First-principles data

one additional Ar atom incorporated in an amorphous Ta2N matrix (in one cell, at the most stable site, with nearby atoms N 2.71, N 2.72, Ta 2.74, N 2.81, Ta 2.82, Ta 2.86, N 2.92, N 2.97, Ta 3.17, Ta 3.30, Ta 3.38, Ta 3.47 Å away, without zero-point energy) was studied in RPBE on rescaled r²SCAN geometries (remark: not checked against measurements; the glass itself settled at a site, which makes this unsure; a learned potential made the glass), where its dissolution energy at the most stable site per atom, from Ar gas equals 3.82 eV.